the reaction MoI4* → MoI3* + I* on Si-terminated Mo3Si(110) precovered with 7.4 CH3 per nm², 1.35 nm² cell by harmonic transition-state theory on rev-vdW-DF2 (remark: this method missed its lab check on clean surfaces' barriers; the layer has a lower arrangement that the search missed; the layer rearranges into a higher form than its reference, and a lower one may exist; only an estimate, as no saddle converged; may be too fast, as any rise to the separated fragments isn't counted) → log10 of the forward rate constant in s⁻¹ at 200 °C 5.5, log10 of the forward rate constant in s⁻¹ at 300 °C 6.6, log10 of the forward rate constant in s⁻¹ at 400 °C 7.4